- NiSnF6 (R-3), -1% uniaxial strain parallel to [0001]: LAK magnetization M 0.25 μB/atom
- Sb3GaP4 (P3m1): r²SCAN+D4+SOC (remark: doubtful: the gap is so narrow that the bands may be inverted) hole effective mass mh* harmonically averaged over directions 0.548 m_0
- ordered ZnS0.25Se0.5Te0.25 (P-4m2): hybrid DFT (HSE06) enthalpy of formation -0.81 eV per atom
- Ga3InNAs3 (Amm2): DFT (PBEsol) N(E) within ~0.2 eV of EF 0.228 states/eV per atom, VRH shear modulus G 21.93 GPa, VRH Young's modulus 59.57 GPa, Poisson's ratio (Voigt–Reuss–Hill average) 0.358, Vickers hardness (empirical model) 3.311 GPa, longitudinal acoustic velocity (polycrystalline average) 4.203 km/s